Simulation summary

dried amorphous SiO2, with strained, exposed Si and 1.4 free OH per nm², reaction O-H* + Hf(NMe2)4 → O-Hf(NMe2)3* + HNMe2 (Hf(NMe2)4 = tetrakis(dimethylamido)hafnium) at a full inhibitor layer of butanethiol (bound by BuSH → C4H9S* + H*; 0.7 per nm²), 1.45 nm² cell, gas at 10 Pa by transition-state theory on ωB97M-V//r²SCAN+rVV10 (remark: not checked against measurements; from a constrained structure, not a true saddle; one patch of a glass that a learned potential made; the slab has a lower form; with estimated vibrations) → common logarithm of the net per-site reaction rate in s⁻¹ at 150 °C, competition from other reactions ignored -1.6, common logarithm of the net per-site reaction rate in s⁻¹ at 250 °C, competition from other reactions ignored 1.0, common logarithm of the net per-site reaction rate in s⁻¹ at 350 °C, competition from other reactions ignored -0.1
isolated neutral Ag–Cs atom pair, lowest electronic state found, relative to the separate atoms by scalar-relativistic r²SCAN (remark: not checked against measurements) → pair potential V(r) at r = 0.8 Å 719.3 eV, pair potential V(r) at r = 0.9 Å 457.1 eV, pair potential V(r) at r = 1 Å 287.8 eV, pair potential V(r) at r = 1.1 Å 182.3 eV, pair potential V(r) at r = 1.2 Å 116.9 eV, pair potential V(r) at r = 1.3 Å 76.12 eV
gas-phase reaction BMe3(OH2) → BMe3 + H2O by PBE0-D3(BJ) → d(B-O) to the leaving ligand in the reactant 1.843 angstrom, total Wiberg-Mayer bond index to the leaving ligand 0.41, relaxed force constant of the bond that breaks 26 N/m, net Bader charge on the leaving group in the reactant 0.06 e, vertical electronic dissociation energy (unrelaxed fragments) 50 kJ mol⁻¹
non-crystalline In-Zn oxide of metal composition In:Zn = 1:1, O atom (neighbours Zn at 1.93 Å (which has 4 O), Zn at 1.96 Å (4 O), In at 2.06 Å (5 O), Zn at 2.23 Å (4 O); 2.31 Å from the defect) at interstitial H (charge 0; as H on metal; nearest metals Zn at 1.7 Å, Zn at 1.9 Å, Zn at 2.5 Å, Zn at 3.1 Å and Zn at 3.1 Å) by HSE06 on r²SCAN geometries (remark: a learned potential made the glass; the structure isn't a minimum in HSE06; this form is never the stable one in HSE06) → contact hyperfine parameter for O-17 -47.4 MHz, smallest-magnitude principal value of the ¹⁷O hyperfine tensor -32.2 MHz, oxygen-17 principal hyperfine parameter A of intermediate magnitude -32.5 MHz, principal ¹⁷O hyperfine coupling constant of largest magnitude -77.4 MHz
monoclinic HfO2 in P21/c, S on O's site next to a vacancy of O, charge +2, on the O site with 3 Hf at 2.04 to 2.14 Å, atom: O with 4 Hf at 2.12 to 2.33 Å, 2.3 Å from the defect by r2SCAN → ground-state partial charge on oxygen from Bader analysis -1.37 e, O Bader charge variation ΔQ with respect to the perfect lattice -0.02 e
isolated Ni adatom on Ru(0001) at an A step (square microfacet) by transition-state theory on PBEsol (remark: the same calculation in r2SCAN+rVV10 missed its lab check on barriers; the prefactor is assumed, and may be tenfold off) → step-edge exchange rate per path for adatom descent at 25 °C 0.0051 s⁻¹, step-edge exchange rate per path for adatom descent at 100 °C 4.9 s⁻¹, step-edge exchange rate per path for adatom descent at 250 °C 12000 s⁻¹, step-edge exchange rate per path for adatom descent at 400 °C 930000 s⁻¹
clean W(110) vs. amorphous SiO2 with 4.1 OH/nm², initial uptake of MoCl5 after the inhibitor pentanenitrile (100 Pa; a full layer wherever it stays), precursor at 10 Pa by transition-state theory on r²SCAN+rVV10 (no better than guessing on published processes) (remark: this method missed its lab check on sticking probabilities; first steps on ideal surfaces, not a film's selectivity; one patch of a glass that a learned potential made; the slab has a lower form; this approach missed its lab check on selectivity; uptake on SiO2 may be too low; uptake on W(110) is rough) → log10[uptake rate on W(110) / uptake rate on SiO2] at 250 °C 1.0
near-interface Ge dangling bond (back bonds: 2 Ge, 1 O) in Al2O3 on Ge(001), 0.8 Å into the Ge from interface 1, the upper (001) face of Ge against Al2O3 by TASK (remark: one site in one model; one charge is only metastable; the same calculation in HSE06 failed its lab check on Si and SiC) → ε(+1/0) − E_VBM, Ge -0.64 eV, ε(0/-1) − E_VBM, Ge -0.12 eV
the gas-phase reaction Si(NMe2)3(OEt) → SiH(NMe2)3 + MeCHO by ωB97M-V//PBE0-D3(BJ) (remark: not checked against measurements) → enthalpy of activation at 298 K (one step) 298.4 kJ mol⁻¹, Gibbs free energy of activation at 298 K and 1 bar (one step) 302 kJ mol⁻¹, Gibbs free energy of activation at 500 K and 1 bar (one step) 304 kJ mol⁻¹, Gibbs free energy of activation at 700 K and 1 bar (one step) 305 kJ mol⁻¹
amorphous In-Ga oxide (In:Ga = 1:1), O atom (neighbours Ga at 1.87 Å (which has 4 O), In at 2.15 Å (6 O), In at 2.19 Å (6 O); 3.26 Å from the defect) at an O vacancy (charge +2; the missing O was bonded to 1 In and 2 Ga; nearest metals Ga at 1.8 Å, In at 2.3 Å, Ga at 2.7 Å, Ga at 2.8 Å and In at 3.2 Å), 1 eV broadening, energy scale calibrated to ZnO's measured peak by r²SCAN with a full core hole (remark: not checked against measurements; a learned potential made the glass; includes a lasting rearrangement of the glass) → O K-edge absorption cross section at the 1st of 2 peaks 0.90 Mb, cross section at the 2nd of 2 maxima in the O K-edge NEXAFS 0.85 Mb
isolated neutral He–N atom pair, lowest electronic state found, spin-unrestricted by scalar-relativistic r²SCAN → ⟨S^2⟩ at 0.6 Å separation 0.75, ⟨S^2⟩ at 0.7 Å separation 0.76, ⟨S^2⟩ at 0.8 Å separation 0.76, ⟨S^2⟩ at 0.9 Å separation 0.76, ⟨S^2⟩ at 1 Å separation 0.76, ⟨S^2⟩ at 1.1 Å separation 0.76
thermal TaSi2 ALD on TaSi2(10-12) with Si termination (TaCp(CO)4 precursor pulse, then Si2H6 co-reactant pulse), doses: 10 Pa for 2 s then 100 Pa for 10 s, with 5 s purges by a mean-field microkinetic model on rev-vdW-DF2 (worse than guessing on published processes) (remark: this model missed its lab check; the model has no sink for the precursor's carbon, so any that stays limits growth; saturation is unsure, as dense layers rebuild the surface; no growth of TaSi2, with solid SiC favoured; that may be false, as this functional puts deposition too far uphill) → net number of Si atoms deposited per unit area per cycle at 400 °C 0.00 atoms/nm², net number of Ta atoms deposited per unit area per cycle at 400 °C 0.00 atoms/nm²